Computed values

DFT-r2SCAN run on BiCuMgS3 (space group P21/m) finished: normalized first moment of the occupied S 3p projected density of states about the VBM = -3.72 eV
r2SCAN+rVV10 run on KTlPdBr4 (space group Pmmm) finished: normalized first moment of the occupied Pd 4d projected density of states about the VBM = -1.67 eV, number of 4p electrons per bromine atom in filled states = 5.4, normalized first moment of the occupied Br 4p projected density of states about the VBM = -2.12 eV
r2SCAN+U+rVV10 run on TlZnCrCl6 (space group P312) finished: normalized first moment of the occupied Cr 3d projected density of states about the VBM = -2.27 eV, number of 3p electrons per chlorine atom in filled states = 5.5, normalized first moment of the occupied Cl 3p projected density of states about the VBM = -2.14 eV
r2SCAN+rVV10 run on Ba4SiAs4 (space group P42/nmc) finished: normalized first moment of the occupied As 4p projected density of states about the VBM = -1.49 eV
r2SCAN+rVV10 run on C6H2BrClI2 (space group P21) finished: normalized first moment of the occupied Br 4p projected density of states about the VBM = -2.68 eV, number of 3p electrons per chlorine atom in filled states = 5.1, normalized first moment of the occupied Cl 3p projected density of states about the VBM = -3.46 eV
r2SCAN+rVV10 run on RbBiGeSe3 (space group P21/m) finished: normalized first moment of the occupied Ge 4s projected density of states about the VBM = -7.24 eV, number of 4p electrons per germanium atom in filled states = 2.2, number of 4p electrons per selenium atom in filled states = 4.6, normalized first moment of the occupied Se 4p projected density of states about the VBM = -2.29 eV
r2SCAN+rVV10 run on In2Se2S (space group C2/m) finished: normalized first moment of the occupied S 3p projected density of states about the VBM = -2.25 eV
r2SCAN+rVV10 run on RbTlZn2Br6 (space group C2/c) finished: normalized first moment of the occupied Zn 3d projected density of states about the VBM = -5.70 eV, number of 4p electrons per bromine atom in filled states = 5.6, normalized first moment of the occupied Br 4p projected density of states about the VBM = -1.48 eV
r2SCAN+rVV10 run on SrAg2SnSe2S2 (space group C2) finished: normalized first moment of the occupied Se 4p projected density of states about the VBM = -3.64 eV, number of 3p electrons per sulfur atom in filled states = 4.9, normalized first moment of the occupied S 3p projected density of states about the VBM = -3.95 eV
r2SCAN+rVV10 run on KPaP2 (space group R-3m) finished: normalized first moment of the occupied P 3p projected density of states about the VBM = -1.19 eV
DFT-r2SCAN run on InMo4Se8 (space group F-43m) finished: normalized first moment of the occupied Se 4p projected density of states about the VBM = -3.31 eV
r2SCAN+rVV10 run on K2ThSnTe4 (space group P2/m) finished: normalized first moment of the occupied Sn 5s projected density of states about the VBM = -5.47 eV, number of 5p electrons per tin atom in filled states = 1.8, number of 5s electrons per tellurium atom in filled states = 1.7, normalized first moment of the occupied Te 5s projected density of states about the VBM = -10.52 eV, number of 5p electrons per tellurium atom in filled states = 4.7, normalized first moment of the occupied Te 5p projected density of states about the VBM = -2.01 eV
r2SCAN+rVV10 run on Rb3BAsP (space group Cc) finished: normalized first moment of the occupied As 4p projected density of states about the VBM = -1.32 eV, number of 3p electrons per phosphorus atom in filled states = 4.2, normalized first moment of the occupied P 3p projected density of states about the VBM = -1.59 eV
r2SCAN+rVV10 run on Hg3HfSe2Cl6 (space group P-3m1) finished: normalized first moment of the occupied Cl 3p projected density of states about the VBM = -1.69 eV
r2SCAN+rVV10 run on RbBiZnS3 (space group P21/m) finished: normalized first moment of the occupied Zn 3d projected density of states about the VBM = -6.07 eV, number of 3p electrons per sulfur atom in filled states = 5.0, normalized first moment of the occupied S 3p projected density of states about the VBM = -1.85 eV
r2SCAN+rVV10 run on NaAgSn2Br6 (space group R3) finished: normalized first moment of the occupied Br 4p projected density of states about the VBM = -2.55 eV
r2SCAN+rVV10 run on RbPaSe2Cl (space group P21/m) finished: normalized first moment of the occupied Se 4p projected density of states about the VBM = -2.87 eV, number of 3p electrons per chlorine atom in filled states = 5.4, normalized first moment of the occupied Cl 3p projected density of states about the VBM = -4.36 eV
DFT-r2SCAN run on NaPtPaS3 (space group Cmcm) finished: normalized first moment of the occupied S 3p projected density of states about the VBM = -3.83 eV
r2SCAN+rVV10 run on Ag2In2TeSe3 (space group C2) finished: normalized first moment of the occupied Te 5s projected density of states about the VBM = -11.09 eV, number of 5p electrons per tellurium atom in filled states = 4.5, normalized first moment of the occupied Te 5p projected density of states about the VBM = -2.44 eV, number of 4p electrons per selenium atom in filled states = 4.7, normalized first moment of the occupied Se 4p projected density of states about the VBM = -2.91 eV
r2SCAN+rVV10 run on K2Ba2US6 (space group C2/m) finished: normalized first moment of the occupied U 5f projected density of states about the VBM = -0.98 eV, number of 3p electrons per sulfur atom in filled states = 4.9, normalized first moment of the occupied S 3p projected density of states about the VBM = -1.32 eV
r2SCAN+rVV10 run on K2YCrSe4 (space group P2/m) finished: normalized first moment of the occupied Se 4p projected density of states about the VBM = -1.98 eV
r2SCAN+rVV10 run on Ca2Ag2USe6 (space group C2/m) finished: normalized first moment of the occupied Se 4p projected density of states about the VBM = -2.29 eV
DFT-r2SCAN run on ZnSnAsP (space group Cc) finished: normalized first moment of the occupied As 4s projected density of states about the VBM = -10.84 eV, number of 4p electrons per arsenic atom in filled states = 4.0, normalized first moment of the occupied As 4p projected density of states about the VBM = -2.76 eV, number of 3p electrons per phosphorus atom in filled states = 4.1, normalized first moment of the occupied P 3p projected density of states about the VBM = -3.09 eV
r2SCAN+rVV10 run on Rb3Tl3GeI8 (space group R-3m) finished: normalized first moment of the occupied Ge 4s projected density of states about the VBM = -6.08 eV, number of 4p electrons per germanium atom in filled states = 1.8, number of 5p electrons per iodine atom in filled states = 5.4, normalized first moment of the occupied I 5p projected density of states about the VBM = -1.18 eV